Simulation summary

Within HSE06+D3, PtO2 (platinic oxide) (space group #162) is found to have a volume per atom of 10.3 Å³ per atom.
PbFe2F6 (space group C2/c) was studied in r2SCAN+U, where its volume per atom equals 14.4 Å³ per atom.